DFT results

Q: What does DFT (r2SCAN) give for Ca5 O6 Sr1 (space group P-3m1, trigonal)?
A: The ρ_calc is 3.72 g/cm³, the formation energy with respect to competing phases is 16 meV/atom and the cohesive energy is 5.60 eV/atom.